Within ωB97M-V//ωB97X-D3(BJ), gaseous CoCl2(NH2) (name: amidodichlorocobalt) (remark: the triplet is spin-contaminated, so the true gap may differ much) is found to have an electronic energy of the triplet relative to the quintet of 0.24 eV.
gaseous CoO2⁻ (quintet, anion of: cobalt dioxide) was studied in PBE0-D3(BJ)//ωB97X-D3(BJ) (remark: the triplet is spin-contaminated, so the true gap may differ much), where its electronic energy of the triplet relative to the quintet equals 0.46 eV.
gaseous Ru(OMe)2 (name: dimethoxoruthenium) was studied in ωB97M-V//ωB97X-D3(BJ), where its electronic energy of the triplet relative to the quintet equals 0.35 eV.
gaseous CrOF⁻ (quintet, anion of: fluorooxochromium) was studied in ωB97M-V//ωB97X-D3(BJ), where its electronic energy of the triplet relative to the quintet equals 0.22 eV.
gaseous OsBr3⁻ (quintet, anion of: osmium tribromide) was studied in ωB97M-V//ωB97X-D3(BJ), where its electronic energy of the triplet relative to the quintet equals 0.56 eV.
gaseous Co(acac)2⁺ (quintet, cation of: bis(acetylacetonato)cobalt) was studied in r²SCAN-D4//ωB97X-D3(BJ) (remark: the triplet is spin-contaminated, so the true gap may differ much), where its electronic energy of the triplet relative to the quintet equals 0.71 eV.
Within B2GP-PLYP-D3(BJ)//ωB97X-D3(BJ), gaseous FeBr2(CO)2 (name: dibromodicarbonyliron) is found to have an electronic energy of the triplet relative to the quintet of 0.48 eV.
gaseous V(OiPr) (name: isopropoxovanadium) was studied in r²SCAN-D4//ωB97X-D3(BJ) (remark: the triplet is spin-contaminated, so the true gap may differ much), where its electronic energy of the triplet relative to the quintet equals 0.72 eV.
gaseous TaI (name: tantalum monoiodide) was studied in B2GP-PLYP-D3(BJ)//ωB97X-D3(BJ) (remark: a ground state's spin is unsure), where its electronic energy of the triplet relative to the quintet equals 0.01 eV.
gaseous FeOCl2 (name: dichlorooxoiron) was studied in PBE0-D3(BJ)//ωB97X-D3(BJ), where its electronic energy of the triplet relative to the quintet equals 0.27 eV.
Within B2GP-PLYP-D3(BJ)//ωB97X-D3(BJ), gaseous Ru(OMe)⁺ (quintet, cation of: methoxoruthenium) is found to have an electronic energy of the triplet relative to the quintet of 0.37 eV.